Calculated properties

## HfRuTaO$_7$ [Immm]
r²SCAN+rVV10 results
maximum atomic magnetic moment μ$_{max}$: 1.18 Bohr magnetons
saturation magnetisation μ_0M_s: 0.09 T
magnitude of the spin polarisation of the Fermi-level density of states: 100 %
energy of the lowest non-ferromagnetic order relative to the ferromagnetic state: 15 meV per magnetic atom